With r2SCAN meta-GGA, we obtain for a Br_{S} center in Cd3STe2 (space group #44) (substituted fraction x = 1/5) a substitutional energy of 0.89 eV.

With r2SCAN meta-GGA, we obtain for Co substituting for Al in K2H2AlOF5 (space group Cmcm) (1 in 4) a substitutional energy of 6.78 eV.

Calculations on a Sb_{Pb} center (6-fold site) in Pb2O3 (space group #148) (substituted fraction x = 1/16) with PET-OMat-S (machine-learned potential) (remark: doubtful: it relaxed to a cell whose proportions differ from the given one's by over 8%) yield a substitutional energy of -2.26 eV.

Calculations on a Ta_{Sc} center in Sc2RhGa8 (space group #65) (substituted fraction x = 1/6) with DFT-LDA (remark: doubtful: it includes the strain energy of another functional's geometry) yield a substitutional energy of 2.07 eV.

Calculations on a Mn_{Pt} center in Y3Pt2AuZn3 (space group #157) (substituted fraction x = 1/6) with r²SCAN+rVV10 yield a substitutional energy of 3.00 eV.

With r2SCAN meta-GGA, we obtain for Zn substituting for In in HfAu2In (space group Fm-3m) (1 in 8) (remark: doubtful) a substitutional energy of -0.32 eV.

With r²SCAN+D3(BJ)-ATM, we obtain for a B_{N} center in Sr4In2N (space group #141) (substituted fraction x = 1/4) (remark: doubtful: it includes the strain energy of another functional's geometry) a substitutional energy of 4.93 eV.

Calculations on a S_{P} center (site 3 of 3) in In7P6As (space group #44) (substituted fraction x = 1/12) with r²SCAN+rVV10 (remark: doubtful) yield a substitutional energy of 0.10 eV.

With HSE06 hybrid DFT, we obtain for a Pb_{Mg} center in MgAg2Zn (space group #225) (substituted fraction x = 1/8) a substitutional energy of 1.24 eV.

Calculations on an O_{N} center (next to 3 In, 1 Sc and 2 Y) in YScInN3 (space group #10) (substituted fraction x = 1/12) with DFT (PBEsol) yield a substitutional energy of -2.64 eV.

Calculations on a La_{Ca} center in Ca2Pt3CuGa4 (space group #115) (substituted fraction x = 1/8) with DFT (PBEsol) yield a substitutional energy of -0.57 eV.

Calculations on a Sn_{Sb} center in BaCuSbSe3 (space group #2) (substituted fraction x = 1/6) with DFT (PBEsol) yield a substitutional energy of -0.24 eV.

Calculations on a Ni_{Pd} center in Pd4Ag3Cu (space group #12) (substituted fraction x = 1/16) with HSE06 hybrid DFT (remark: doubtful: it includes the strain energy of another functional's geometry) yield a substitutional energy of 0.95 eV.

Calculations on Se substituting for Sb in AuSnSb (space group P213) (1 in 8) with r2SCAN meta-GGA yield a substitutional energy of -0.36 eV.

With r²SCAN-L, we obtain for Zn substituting for Pt (5-fold site) in CaPt2GaSi (space group Cmme) (1 in 12) (remark: doubtful: it includes the strain energy of another functional's geometry) a substitutional energy of 1.48 eV.

With DFT (PBEsol), we obtain for Te substituting for Cd in zinc-blende CdS (space group F-43m) (1 in 16) a substitutional energy of 2.74 eV.

With DFT (PBEsol), we obtain for a Rh_{Pt} center in PtAgF4 (space group #69) (substituted fraction x = 1/4) a substitutional energy of -0.66 eV.

Calculations on Mn substituting for Cu in LuCuAs2 (space group P4/nmm) (1 in 8) with r2SCAN meta-GGA (remark: doubtful) yield a substitutional energy of -0.49 eV.

With DFT (PBEsol), we obtain for F substituting for B in YB6 (space group Pm-3m) (1 in 24) (remark: doubtful) a substitutional energy of -0.28 eV.

Calculations on a S_{N} center in perovskite LaZrNO2 (substituted fraction x = 1/8) with r2SCAN meta-GGA (remark: doubtful) yield a substitutional energy of 0.78 eV.

Calculations on an Al_{Sn} center (site 2 of 2) in SnSi3 (space group #156) (substituted fraction x = 1/8) with TM (remark: doubtful: it includes the strain energy of another functional's geometry) yield a substitutional energy of 0.02 eV.

With r2SCAN meta-GGA, we obtain for Al substituting for Ge in SrLaAuGe (space group F-43m) (1 in 8) a substitutional energy of 1.19 eV.

With DFT (PBEsol), we obtain for an Ag_{Ti} center (site 2 of 3) in Ti3TaAl2C2 (space group #156) (substituted fraction x = 1/12) a substitutional energy of 3.87 eV.

Calculations on a Bi_{Ca} center in CaMnF6 (space group #149) (substituted fraction x = 1/6) with r²SCAN+rVV10 yield a substitutional energy of 5.79 eV.

Calculations on a Hf_{Cu} center in delafossite YCuO2 (space group #166) (substituted fraction x = 1/7) with PET-OMat-S (machine-learned potential) yield a substitutional energy of -0.67 eV.

With r2SCAN meta-GGA, we obtain for an Al_{Pt} center in PtPd4InGe (space group #123) (substituted fraction x = 1/4) a substitutional energy of -0.75 eV.

With LAK, we obtain for Ag substituting for Na in NaH3PNO3 (space group P63) (1 in 6) (remark: doubtful: it includes the strain energy of another functional's geometry) a substitutional energy of 3.25 eV.

Calculations on a Ni_{Al} center (next to 2 Al and 10 Pt) in Pt5Al3 (space group #55) (substituted fraction x = 1/12) with MACE-MPA-0 (machine-learned potential) yield a substitutional energy of 2.08 eV.

With r²SCAN+SOC, we obtain for a Ta_{Ti} center in TiNi4Cu3 (space group #69) (substituted fraction x = 1/4) a substitutional energy of 0.45 eV.

With PET-OMat-S (machine-learned potential), we obtain for a Zr_{Y} center in YHOS (space group #11) (substituted fraction x = 1/8) a substitutional energy of 1.53 eV.

With DFT (PBEsol), we obtain for a P_{O} center in cubic antiperovskite Ca3GeO (substituted fraction x = 1/8) a substitutional energy of 6.11 eV.

With MACE-MPA-0 (machine-learned potential), we obtain for a Bi_{S} center in LaCu3S3 (space group #148) (substituted fraction x = 1/12) a substitutional energy of 2.45 eV.